Within r²SCAN+rVV10, the reaction O-Sc(C5H5)2* + H2O → O-Sc(C5H5)(OH)* + CpH (co-reactant's ligand exchange; following O-H* + ScCp3 → O-Sc(C5H5)2* + CpH; the grafted Sc is bonded to one O and one OH of the surface) on SiO2(101) (α-cristobalite, 4.9 single silanols/nm²) (computational cell spanning 1.63 nm^2) is found to have a highest occupied level of the slab relative to the vacuum level before the reaction of -5.50 eV, an E_LUMO of the slab vs. vacuum (before the step) of -1.95 eV, a μz(TS) − μz(initial surface) per cell with z pointing out of the surface of 0.55 e Å and a Hirshfeld charge Q_Hirsh (reacting Sc, TS) of 0.88 e.